* Na5LiS3 (space group Imm2): GGA-PBEsol mean bond length at the Na site for 4-fold coordination 2.786 Å